Within r2SCAN, hexagonal V₆Ga₂P in P6̄2m, #189 is found to have a 3p orbital population per P atom (occupied states) of 3.7 and a normalized first moment of the occupied P 3p projected density of states about EF of -5.23 eV.
tetragonal SrPtGe₃ in I4mm, #107 was studied in r2SCAN, where its interband contribution to ε2 at 3 eV equals 18 and its interband contribution to ε2 at 5 eV equals 7.6.
Within r2SCAN, rhombohedral Ni₄Ga₃ in R3̄, #148 is found to have an ωp of 4.87 eV, an RMS Fermi velocity of 4.43 ×10⁵ m/s, a bulk resistivity × electron mean free path of 9.87 ×10⁻¹⁶ Ω m², an ωp,min of 4.43 eV, a Drude plasma energy (maximum over directions) of 5.08 eV and a resistivity × MFP along the best axis of 9.24 ×10⁻¹⁶ Ω m².
La2Pt4Al3 in Cmce was studied in r2SCAN, where its real part of the dielectric function at 633 nm equals -2.0 and its Im(ε) at 633 nm equals 17.
orthorhombic Ag₃VS₄ in Pmn2₁, #31 was studied in r2SCAN, where its effective electron mass in the c direction equals 1.3 m0, its electron m* (∥ b) equals 2.8 m0 and its effective electron mass in the a direction equals 5.0 m0.
Within r²SCAN+rVV10, rhombohedral KYTeS in R3m, #160 is found to have an energy above hull (E_hull) of 39 meV per atom, an atomisation energy per atom of 4.61 eV atom⁻¹, a crystal density of 3.99 g cm⁻³ and a spin-orbit-corrected formation energy per atom of -1.893 eV atom⁻¹.
monoclinic C₁₅H₁₂ClN₅O in P2₁, #4 was studied in r²SCAN+rVV10, where its theoretical E_gap equals 3.02 eV.
tetragonal RaCuSF in P4/nmm, #129 was studied in r²SCAN shifted to the HSE06 gap, where its long-wavelength refractive index equals 2.22, its clamped-ion dielectric permittivity ε(∞) equals 4.91, its n(589 nm) equals 2.33, its double refraction at long wavelengths equals 0.135, its refractive-index anisotropy at 589 nm equals 0.191 and its direct optical absorption onset E_onset at 1 μm⁻¹ equals 2.76 eV.